{"formula": "LaY2ZrN4", "sg": "P2/m, #10", "xc": "r²SCAN", "NN Zr–N separation [Å]": 2.32, "NN Y–N separation [Å]": 2.40, "NN La–N separation [Å]": 2.51}
{"formula": "Cs2Y2PuS6", "sg": "C2/m, #12", "xc": "r2SCAN+rVV10", "shear modulus [GPa]": 20.7, "Young modulus [GPa]": 52.4, "Poisson's ratio (μ)": 0.27, "volumetric mass density [g/cc]": 4.29, "bulk modulus of elasticity [GPa]": 36.9, "universal elastic anisotropy index": 0.89}
{"formula": "zinc blende gallium bismuthide", "xc": "r2SCAN+rVV10", "percentage of solar radiation absorbed by an opaque slab [%]": 54, "T_lum (film thickness 10 nm) [%]": 34, "mean imaginary dielectric constant ε₂ due to interband transitions at wavelengths of 800 to 2500 nm": 18}
{"formula": "Na2AgICl6", "sg": "P1, #1", "xc": "HSE06", "calculated bandgap energy [eV]": 1.8}